## LuYCo4 in F-43m
DFT (r2SCAN) results
density: 9.23 g/cm^3
signed distance to the hull of all other phases (positive above): 30 meV per atom
cohesive energy: 4.70 eV/atom
density of states at the Fermi level: 1.05 per eV per atom

## CaFe2O4-type BaLa₂O₄
DFT (r2SCAN) results
density: 6.34 g/cm^3
signed distance to the hull of all other phases (positive above): -13 meV per atom
cohesive energy: 6.47 eV/atom

## HfZrIr2Sb2 in P-4m2
DFT (r2SCAN) results
density: 11.84 g/cm^3
signed distance to the hull of all other phases (positive above): 0 meV per atom
cohesive energy: 6.31 eV/atom

## HgBS in R-3m
r2SCAN+rVV10 results
density: 7.71 g/cm^3
signed distance to the hull of all other phases (positive above): 47 meV per atom
cohesive energy: 3.65 eV/atom
density of states at the Fermi level: 0.14 per eV per atom

## chalcopyrite CuInS2 in I-42d
DFT (r2SCAN) results
density: 4.75 g/cm^3
signed distance to the hull of all other phases (positive above): -42 meV per atom
cohesive energy: 3.69 eV/atom
observed: density 4.75 g/cm³ (chalcopyrite)

## ThTeSe₂ in P2₁/m
vdW-DF-cx results
density: 7.20 g/cm^3
signed distance to the hull of all other phases (positive above): 76 meV per atom

## CoAl4Si in I4/mcm
DFT (r2SCAN) results
density: 3.68 g/cm^3
signed distance to the hull of all other phases (positive above): 78 meV per atom
cohesive energy: 4.14 eV/atom
density of states at the Fermi level: 0.36 per eV per atom

## PtVB₅P₆O₂₆ in P2
DFT (r2SCAN) results
density: 3.35 g/cm^3
signed distance to the hull of all other phases (positive above): 49 meV per atom
cohesive energy: 5.80 eV/atom

## TmBiO₃ in R-3
DFT (r2SCAN) results
density: 9.47 g/cm^3
signed distance to the hull of all other phases (positive above): 67 meV per atom

## Li₂CrO₃ in C2/m
r2SCAN+U results
density: 3.77 g/cm^3
signed distance to the hull of all other phases (positive above): 19 meV per atom

## Ti2NbN4 in Cmmm
DFT-PBEsol results
density: 5.43 g/cm^3
signed distance to the hull of all other phases (positive above): 201 meV per atom
density of states at the Fermi level: 0.22 per eV per atom

## BiP in R3m
r2SCAN+rVV10 results
density: 7.81 g/cm^3
signed distance to the hull of all other phases (positive above): 62 meV per atom
cohesive energy: 2.99 eV/atom

## FeAlBP3O12 in P63
r2SCAN+U results
density: 3.14 g/cm^3
signed distance to the hull of all other phases (positive above): 9 meV per atom

## CdTe2 in Pa-3
DFT (r2SCAN) results
density: 6.48 g/cm^3
signed distance to the hull of all other phases (positive above): 65 meV per atom
cohesive energy: 2.18 eV/atom

## Zr3AsSe2 in P-6m2
DFT (r2SCAN) results
density: 6.89 g/cm^3
signed distance to the hull of all other phases (positive above): 45 meV per atom
cohesive energy: 5.60 eV/atom
density of states at the Fermi level: 0.49 per eV per atom

## Zn2W3O8 in P213
r2SCAN+U results
density: 8.81 g/cm^3
signed distance to the hull of all other phases (positive above): 117 meV per atom